DFT results

Within PBEsol, substitutional Ni on the Ga site in monoclinic gallia (octahedral Ga site, charge -1, 2 unpaired electrons) is found to have a d(Ni–O) for the 5th–6th nearest O atoms of 2.11 Å and a radial spring constant between nickel and the 5th to 6th closest oxygen atoms of 1.7 eV/Å².
Within HSE06 on r2SCAN geometries, a Zn atom (neighbours O at 1.96, 2.08 and 2.08 Å; nearest metal Zn at 2.75 Å; 1.72 Å from the defect) with the most spin in its sphere at an O vacancy (charge +1; the missing O was bonded to 1 Ga and 2 Zn; nearest metals Zn at 1.7 Å, Ga at 1.9 Å, Zn at 2.5 Å, Zn at 3.4 Å and Zn at 3.4 Å) in gallium zinc oxide (amorphous, 1 Ga per 2 Zn) (remark: not checked against measurements; a learned potential made the glass; the isotropic part lacks core polarization; this form is never the stable one in HSE06) is found to have a ⁶⁷Zn Fermi contact coupling constant of 340 MHz, a principal value of A(⁶⁷Zn) with the smallest magnitude of 330 MHz, an intermediate-magnitude ⁶⁷Zn A-tensor principal component of 331 MHz and a largest-magnitude principal value of the ⁶⁷Zn hyperfine tensor of 359 MHz.
Within PBEsol ΔSCF on r2SCAN+rVV10 geometries, a C atom (in C4H12NSi; bonded to 3 H and C; one of 2 alike) of the adsorbed product of the step O-H* + SiH2(NEt2)2 → O-SiH2(NEt2)* + HNEt2 on hydroxylated α-Al2O3(0001), with 15.3 bridging OH per nm² (coverage 0.73 per nm²) (remark: not checked against measurements; the product may have lower forms) is found to have a core-level C 1s binding-energy shift (relative to C bonded to 3 H and C in gaseous SiH2(NEt2)2) of -0.85 eV.
Within r2SCAN+rVV10, the etch step *WO2F + *F → WO2F2(g) (the W is an adatom, and takes F from the terrace) on W(110) at a terrace loading of 3.5 F/nm² (1.13 nm² cell) (remark: other bonds change too; the saddle may be that of another motion) is found to have a tungsten-fluorine distance in the transition-state geometry, for the bond that forms of 3.31 Å, a W-F interatomic distance at the saddle point, shorter of two bonds the reaction breaks of 2.83 Å, a r‡(W-F), longer of two cleaved bonds of 3.52 Å and a minimum possible magnitude of the TS imaginary frequency of 113 cm⁻¹.
Within ωB97M-V//ωB97X-D3(BJ), the gas-phase dissociative ionization e⁻ + RuCpH(CO) → RuCp(CO)⁺ + H + 2 e⁻ (remark: not checked against measurements) is found to have a thermochemical reaction threshold ΔE(0 K) of 9.37 eV.
Within RPBE ΔSCF on r2SCAN+rVV10 geometries, an S atom (bonded to 3 Ir of the surface) of reacted H2S (split into S (on Ir) and 2 × H (on Ir)) on bare Ir(111) (coverage 0.98 per nm²) (remark: not checked against measurements; other products may be lower) is found to have a ΔEB(S 2p3/2) relative to S bound to 2 H in H2S(g), with the adsorbate-free work function φ added to the Fermi-referenced EB of -2.68 eV.
Within DD-PBE0, N on O's site in amorphous In-Zn oxide (In:Zn = 1:2) (at an O site originally bonded to Zn at 1.96 Å, Zn at 2.03 Å, In at 2.06 Å, In at 2.46 Å) (remark: a learned potential made the glass; not checked against measurements, and a related check on crystals missed; a single hole may be bound too weakly; one site in one model) is found to have an effective Hubbard correlation energy U of the defect of -0.20 eV.
a Rh monomer at a close-packed step on Ta(110) was studied in transition-state theory on PBEsol (remark: the same calculation in r2SCAN+rVV10 missed its lab check on barriers), where its step-down hop rate per path at 25 °C equals 3.4e-15 s⁻¹, its step-down hop rate per path at 100 °C equals 7.8e-10 s⁻¹, its step-down hop rate per path at 250 °C equals 0.0010 s⁻¹ and its step-down hop rate per path at 400 °C equals 2.5 s⁻¹.
the reaction Ni(Cp)* + O* → Ni(cyclo[CCHCHCHCH])* + OH* on Ni(111) was studied in optB88-vdW//rev-vdW-DF2 (remark: the same calculation in rev-vdW-DF2 missed its lab check), where its activation energy Ea (reference: reactants adsorbed separately) equals 1.53 eV.
Within ωB97M-V//PBE0-D3(BJ), the gas-phase reaction SiMe3Cl → SiMe2Cl + Me is found to have a bond dissociation enthalpy at 298 K of 397.7 kJ/mol, a reaction Gibbs energy, ΔrG, at T = 298 K and p = 1 bar of 346 kJ/mol, a reaction Gibbs energy, ΔrG, at T = 500 K and p = 1 bar of 311 kJ/mol and a reaction Gibbs energy, ΔrG, at T = 700 K and p = 1 bar of 276 kJ/mol.
An O atom (bonded to 1 In, 2 Ga and 1 Zn; 3.48 Å from the defect) at interstitial H (charge +1; as a hydroxyl; nearest metals Zn at 2.5 Å, In at 2.6 Å, Ga at 3.0 Å, In at 3.0 Å and In at 3.2 Å) in amorphous InGaZnO4 was studied in r2SCAN (remark: not checked against measurements; a learned potential made the glass; includes a lasting rearrangement of the glass; without the cell's charged background, about 0.2 eV higher per unit of positive charge; with the core hole its sign may differ), where its initial-state contribution to the O 1s binding energy shift from the average over O atoms in the defect-free film equals 0.49 eV and its O 1s binding energy shift in the initial-state approximation, relative to the same atom without the defect equals 0.09 eV.
Substitutional Ge on the Si site in β-trisilicon tetranitride (in its lowest form at each charge) was studied in HSE06 (remark: not checked against measurements), where its (0/2−) charge transition level above the VBM equals 4.74 eV, its pressure derivative of the (0/-2) level position above the valence-band maximum equals 8 meV/GPa and its linear pressure coefficient of E_CBM − ε(0/-2) equals 6 meV/GPa.